{"compound": "TiNi9Zn2", "space_group": "P4/mmm", "system": "neutral v_Ni defect (site 2 of 4), periodic cell with 48 atoms", "method": "DFT-r2SCAN", "average outward breathing displacement of the defect's nearest neighbours [Å]": -0.020, "largest host-atom relaxation distance [Å]": 0.072}
{"compound": "Ga3AlP2As2", "space_group": "Cmm2", "system": "neutral P_Ga defect (site 2 of 2), periodic cell with 32 atoms", "method": "DFT-r2SCAN", "average outward breathing displacement of the defect's nearest neighbours [Å]": 0.061, "largest host-atom relaxation distance [Å]": 0.146}
{"compound": "MnPd6Bi", "space_group": "P4/mmm", "system": "neutral Pd vacancy (next to 4 Bi and 8 Pd), 32-atom cell", "method": "DFT-r2SCAN", "average outward breathing displacement of the defect's nearest neighbours [Å]": -0.032, "largest host-atom relaxation distance [Å]": 0.059}
{"compound": "Zn4S3Te", "space_group": "Cm", "system": "neutral v_Te defect (site 1 of 2), periodic cell with 32 atoms", "method": "DFT-HSE06", "average outward breathing displacement of the defect's nearest neighbours [Å]": -0.150, "largest host-atom relaxation distance [Å]": 0.734}
{"compound": "YbBi2O4I", "space_group": "P4/mmm", "system": "neutral Bi_I defect, periodic cell with 32 atoms", "method": "DFT-r2SCAN", "average outward breathing displacement of the defect's nearest neighbours [Å]": 0.008, "largest host-atom relaxation distance [Å]": 0.031}
{"compound": "SrPb3S4", "space_group": "Cmmm", "system": "neutral v_Pb defect (site 1 of 2), periodic cell with 32 atoms", "method": "DFT-r2SCAN", "average outward breathing displacement of the defect's nearest neighbours [Å]": 0.070, "largest host-atom relaxation distance [Å]": 0.126}
{"compound": "In5Ga3Se5S3", "space_group": "P3m1", "system": "neutral v_Ga defect (site 1 of 3), periodic cell with 48 atoms", "method": "r2SCAN+D3(BJ)", "average outward breathing displacement of the defect's nearest neighbours [Å]": -0.485, "largest host-atom relaxation distance [Å]": 1.210}
{"compound": "Sr2LuBiO6", "space_group": "C2/m", "system": "neutral Lu_Sr defect, periodic cell with 30 atoms", "method": "DFT-r2SCAN", "average outward breathing displacement of the defect's nearest neighbours [Å]": -0.353, "largest host-atom relaxation distance [Å]": 0.397}
{"compound": "TlZnCl3", "space_group": "C2/m", "system": "neutral v_Tl defect, periodic cell with 30 atoms", "method": "DFT-PBEsol", "average outward breathing displacement of the defect's nearest neighbours [Å]": 0.176, "largest host-atom relaxation distance [Å]": 0.469}
{"compound": "Be12Fe", "space_group": "I4/mmm", "system": "neutral Fe-on-Be antisite (12-fold site), 52-atom cell", "method": "DFT-r2SCAN", "average outward breathing displacement of the defect's nearest neighbours [Å]": 0.020, "largest host-atom relaxation distance [Å]": 0.138}
{"compound": "Cd4Zn2Se5Te", "space_group": "P3m1", "system": "neutral Cd_Zn defect (next to 4 Se), periodic cell with 36 atoms", "method": "DFT-HSE06", "average outward breathing displacement of the defect's nearest neighbours [Å]": 0.141, "largest host-atom relaxation distance [Å]": 0.149}
{"compound": "In4SbSe3", "space_group": "I4/mmm", "system": "neutral Sb_Se defect (site 2 of 2), periodic cell with 32 atoms", "method": "DFT-r2SCAN", "average outward breathing displacement of the defect's nearest neighbours [Å]": 0.024, "largest host-atom relaxation distance [Å]": 0.061}
{"compound": "BaZn2AlGe", "space_group": "I4mm", "system": "neutral v_Ge defect, periodic cell with 25 atoms", "method": "DFT-r2SCAN", "average outward breathing displacement of the defect's nearest neighbours [Å]": 0.327, "largest host-atom relaxation distance [Å]": 0.423}
{"compound": "MoPd9Ag2", "space_group": "P4/mmm", "system": "neutral v_Pd defect (site 1 of 4), periodic cell with 24 atoms", "method": "DFT-r2SCAN", "average outward breathing displacement of the defect's nearest neighbours [Å]": -0.071, "largest host-atom relaxation distance [Å]": 0.111}
{"compound": "Pd12CuSn6", "space_group": "R-3", "system": "neutral v_Sn defect, periodic cell with 38 atoms", "method": "DFT-r2SCAN", "average outward breathing displacement of the defect's nearest neighbours [Å]": -0.044, "largest host-atom relaxation distance [Å]": 0.247}
{"compound": "TiMo8", "space_group": "I4/mmm", "system": "neutral Mo vacancy (next to 6 Mo and 2 Ti), 27-atom cell", "method": "DFT-r2SCAN", "average outward breathing displacement of the defect's nearest neighbours [Å]": -0.029, "largest host-atom relaxation distance [Å]": 0.084}
{"compound": "ZrNbMoN3", "space_group": "P-3m1", "system": "neutral Mo_Nb defect, periodic cell with 48 atoms", "method": "DFT-r2SCAN", "average outward breathing displacement of the defect's nearest neighbours [Å]": -0.018, "largest host-atom relaxation distance [Å]": 0.025}
{"compound": "Hf6NiTe2", "space_group": "P31m", "system": "neutral Hf vacancy (11-fold site), 27-atom cell", "method": "DFT-r2SCAN", "average outward breathing displacement of the defect's nearest neighbours [Å]": -0.048, "largest host-atom relaxation distance [Å]": 0.096}
{"compound": "Ta2Mo2Se7Te", "space_group": "Pm", "system": "neutral Se_Mo defect (next to 6 Se), periodic cell with 24 atoms", "method": "r2SCAN+rVV10", "average outward breathing displacement of the defect's nearest neighbours [Å]": 0.146, "largest host-atom relaxation distance [Å]": 0.301}
{"compound": "GaAl3N2As2", "space_group": "Pm", "system": "neutral v_N defect (next to 4 Al), periodic cell with 32 atoms", "method": "DFT-r2SCAN", "average outward breathing displacement of the defect's nearest neighbours [Å]": 0.007, "largest host-atom relaxation distance [Å]": 0.256}
{"compound": "HfTi2GeO8", "space_group": "Pm", "system": "neutral Hf_Ti defect (site 2 of 2), periodic cell with 24 atoms", "method": "DFT-HSE06", "average outward breathing displacement of the defect's nearest neighbours [Å]": 0.092, "largest host-atom relaxation distance [Å]": 0.354}
{"compound": "Zn6S3Se2Te", "space_group": "Cm", "system": "neutral v_Zn defect (next to 1 S, 1 Se and 2 Te), periodic cell with 36 atoms", "method": "DFT-HSE06", "average outward breathing displacement of the defect's nearest neighbours [Å]": -0.247, "largest host-atom relaxation distance [Å]": 0.583}
{"compound": "Ti2V3Fe", "space_group": "R-3m", "system": "neutral Va_Ti defect, periodic cell with 24 atoms", "method": "DFT-r2SCAN", "average outward breathing displacement of the defect's nearest neighbours [Å]": 0.027, "largest host-atom relaxation distance [Å]": 0.117}
{"compound": "CdSnO2", "space_group": "P1", "system": "neutral v_O defect (next to 3 Cd and 1 Sn), periodic cell with 24 atoms", "method": "r2SCAN+D3(BJ)", "average outward breathing displacement of the defect's nearest neighbours [Å]": -0.152, "largest host-atom relaxation distance [Å]": 0.594}
{"compound": "Pt2CuAl6", "space_group": "Immm", "system": "neutral Al_Pt defect, periodic cell with 36 atoms", "method": "DFT-r2SCAN", "average outward breathing displacement of the defect's nearest neighbours [Å]": 0.086, "largest host-atom relaxation distance [Å]": 0.104}
{"compound": "wolframite-type FeVO4", "space_group": "P2/c", "system": "neutral V-on-Fe antisite, 24-atom cell", "method": "DFT-r2SCAN", "remark": "not the ground state", "average outward breathing displacement of the defect's nearest neighbours [Å]": -0.075, "largest host-atom relaxation distance [Å]": 0.149}
{"compound": "Hf2PdH2", "space_group": "I4/mmm", "system": "neutral H vacancy, 25-atom cell", "method": "DFT-r2SCAN", "average outward breathing displacement of the defect's nearest neighbours [Å]": -0.024, "largest host-atom relaxation distance [Å]": 0.065}
{"compound": "Ge7S3Se2Te2", "space_group": "Cm", "system": "neutral Se_Ge defect (site 5 of 7), periodic cell with 42 atoms", "method": "DFT-PBEsol", "average outward breathing displacement of the defect's nearest neighbours [Å]": 0.186, "largest host-atom relaxation distance [Å]": 0.893}
{"compound": "Ba2SrInO", "space_group": "P4/mmm", "system": "neutral Ba vacancy, 40-atom cell", "method": "DFT-r2SCAN", "average outward breathing displacement of the defect's nearest neighbours [Å]": 0.136, "largest host-atom relaxation distance [Å]": 0.431}
{"compound": "CaZn4Al2", "space_group": "I4/mmm", "system": "neutral v_Zn defect, periodic cell with 28 atoms", "method": "DFT-r2SCAN", "average outward breathing displacement of the defect's nearest neighbours [Å]": -0.044, "largest host-atom relaxation distance [Å]": 0.275}
{"compound": "ZrInSb2", "space_group": "Amm2", "system": "neutral In_Zr defect, periodic cell with 24 atoms", "method": "DFT-r2SCAN", "average outward breathing displacement of the defect's nearest neighbours [Å]": 0.061, "largest host-atom relaxation distance [Å]": 0.253}
{"compound": "Zr7TiN8", "space_group": "P4/mmm", "system": "neutral v_N defect (site 4 of 4), periodic cell with 32 atoms", "method": "DFT-r2SCAN", "average outward breathing displacement of the defect's nearest neighbours [Å]": 0.018, "largest host-atom relaxation distance [Å]": 0.027}